compound; symmetry; system; theory; H interstitial migration barrier (MLIP) [eV]
tetragonal cerium thorium oxide CeTh2O6; No. 139; ion: H, by: interstitial; the learned potential PET-OMat (on structures that it relaxed and DFT didn't); 0.29
trigonal magnesium zinc oxide Mg5ZnO6; No. 164; ion: H, by: interstitial; the learned potential PET-MAD (on structures that it relaxed and DFT didn't); 0.62